r2SCAN+SOC gives orthorhombic Sc6Pb5 (Ibam, #72) (r2SCAN-relaxed structure, c < a < b) a product ρλ of resistivity and mean free path (constant mean free path, along a) of 61.4 ×10⁻¹⁶ Ω m², a product ρλ of resistivity and mean free path (constant mean free path, along b) of 64.4 ×10⁻¹⁶ Ω m², a product ρλ of resistivity and mean free path (constant mean free path, along c) of 66.4 ×10⁻¹⁶ Ω m² and a product ρλ of resistivity and mean free path (constant mean free path, from the conductivity's mean over directions) of 64.0 ×10⁻¹⁶ Ω m².

LC-ωPBE-D3(BJ)/SMD//B3LYP-D4 predicts that the aqueous Si(OH)3-CH2SiH3 + H3O⁺ acid hydrolysis reaction (Si–C cleavage, cluster model of SiC or SiCO) (no further explicit waters, etchant at 1 mol/L, direct path with no adduct) (remark: this method missed its lab check; with so few waters the separated reactants lie too high, so the etchant seems too reactive) has a Gibbs energy barrier at 25 °C (largest rise from the reactants or any minimum reached first) of 122.2 kJ/mol and a log10 of the Eyring rate per bond in s⁻¹ (25 °C, 1 mol/L of etchant) of -8.6.

r2SCAN+rVV10//rev-vdW-DF2 gives the reaction Ru(dmbd)(CO)3* → Ru(dmbd)(CO)2* + CO* on Ru(0001) precovered with 7.5 H per nm² (1.59 nm² cell, dmbd: 2,3-dimethylbutadiene) (remark: the same calculation in rev-vdW-DF2 missed its lab check on clean surfaces' barriers) an energy of the transition state relative to the gas-phase reactant of -3.79 eV and an energy of the transition state less that on the clean surface, both relative to the gas of 0.43 eV.

RPBE//rev-vdW-DF2 gives PH* dissociation to H* and P* on Ru/Si-terminated RuSi(110) (CsCl structure) an activation barrier from the adsorbed reactant of 0.03 eV.